At the DD-PBE0 on HSE06 geometries level, the (Zr_Si + Vac_O) complex in alpha-quartz silicon dioxide (charge -1, spin 1/2, about C1 symmetry, nucleus: Si with 3 O at 1.68 Å, 2.66 Å from the atom with the most spin) (remark: the isotropic part lacks core polarization) shows a Si-29 contact hyperfine constant of 85.7 MHz and an axial spin-dipolar term b of the ²⁹Si A-tensor (A∥ = a_iso + 2b) of -5.84 MHz.
According to DD-PBE0 on HSE06 geometries, interstitial Cr in diamond cubic Si (space group Fd-3m) (charge +1, spin 5/2, about Td symmetry, nucleus: Si with 4 Si at 2.35 to 2.42 Å and 1 Cr at 2.75 Å, 2.75 Å from the atom with the most spin, mean of 6 alike) (remark: the isotropic part lacks core polarization) has a Si-29 contact hyperfine constant of 1.51 MHz and an axial spin-dipolar term b of the ²⁹Si A-tensor (A∥ = a_iso + 2b) of -1.57 MHz.
At the PBEsol on HSE06 geometries level, the (F_C + Vac_Si) complex in 4H-silicon carbide (4H polytype, charge +2, spin 3/2, on the hexagonal site of Si and the quasi-cubic site of C, about Cs symmetry, nucleus: Si with 4 C at 1.85 to 1.90 Å, 1.85 Å from the atom with the most spin, mean of 2 alike, the lower in isotropic coupling's size of 2 such) (remark: a state with opposed spins is lower; not HSE06's ground state; the isotropic part lacks core polarization) shows a Si-29 contact hyperfine constant of 8.46 MHz and an axial spin-dipolar term b of the ²⁹Si A-tensor (A∥ = a_iso + 2b) of 0.04 MHz.
According to DD-PBE0 on HSE06 geometries, the point defect Cu_Si in zinc-blende Si0.5Ge0.5 (space group F-43m) (an ordered alloy, charge -2, spin 1/2, about Cs symmetry, nucleus: Si with 4 Ge at 2.41 Å, 5.88 Å from the atom with the most spin, mean of 2 alike) (remark: the isotropic part lacks core polarization) has a Si-29 contact hyperfine constant of -25.2 MHz and an axial spin-dipolar term b of the ²⁹Si A-tensor (A∥ = a_iso + 2b) of -4.31 MHz.
According to r2SCAN on HSE06 geometries, Ti on Si's site next to a vacancy of N in β-Si3N4 (space group P63/m) (charge 0, spin 1/2, on the N site with 3 Si at a mean 1.73 Å, about Cs symmetry, nucleus: Si with 3 N at 1.73 to 1.77 Å, 2.66 Å from the atom with the most spin) (remark: the isotropic part lacks core polarization) has a Si-29 contact hyperfine constant of -166 MHz and an axial spin-dipolar term b of the ²⁹Si A-tensor (A∥ = a_iso + 2b) of -14.0 MHz.